Calculated properties

amorphous ternary oxide containing gallium and zinc in a mole ratio of 5 to 1, O atom (of a hydroxyl; neighbours Ga at 1.89 Å (which has 4 O), Ga at 1.92 Å (4 O); H at 0.972 Å; 0.97 Å from the defect) at interstitial H (charge +1; as a hydroxyl; nearest metals Ga at 2.4 Å, Ga at 2.5 Å, Ga at 2.9 Å, Ga at 3.1 Å and Zn at 3.3 Å), broadened by 1 eV, energy scale aligned to the experimental peak of ZnO
functional: r2SCAN with half a core hole
remark: such values missed their lab check; a learned potential made the glass
onset of the O K-edge absorption (where the cross-section reaches 0.25 Mb): 534.83 eV
centroid of the O K-edge absorption (over 528 to 548 eV): 540.54 eV
peak energy of the O K-edge absorption (1st of 2 peaks): 539.5 eV
peak energy of the O K-edge absorption (2nd of 2 peaks): 545.9 eV